Calculated properties

LiTl2CuSe4 in I-4 / r2SCAN+rVV10 / rms vibrational amplitude of selenium in the c direction at 298 K: 0.126 Å / rms vibrational amplitude of selenium in a direction perpendicular to c at 298 K: 0.126 Å